Computed values

Task: estimate the r²SCAN result for CaYNi4Sn2 (space group P-6m2) (remark: metallic, and in good metals electrons carry most of the heat).
Answer: bulk-to-shear modulus ratio 1.69, speed of longitudinal sound waves 4.19 km s⁻¹, shear sound velocity 2.41 km s⁻¹, average sound speed v_avg 2.68 km s⁻¹, characteristic Debye temperature Θ 301 K and minimum phonon thermal conductivity 0.72 W/(m K)